Calculated properties

At the GGA-PBE level, CdO4SnZn2 (C2/m) shows a calculated smallest valence-to-conduction band gap at the same k-point of 1.116 eV.

According to GW (G0W0@LDA), cubic cesium lead bromide (+1.6% uniaxial strain along [111]) has a calculated smallest valence-to-conduction band gap at the same k-point of 2.690 eV.